BeS in P4₂/mnm, (001) biaxial strain, ε = +1.5% by r2SCAN meta-GGA => lattice constant a 6.001 Å, lattice constant c 3.437 Å, density 2.204 g/cm³, mean distance to the nearest neighbour 2.095 Å, shortest distance from S to its first shell of neighbours 2.095 Å, longest distance from S to its first shell of neighbours 2.156 Å [observed: unstrained BeS (cubic, F-43m): density 2.36 g/cm³ (298 K)]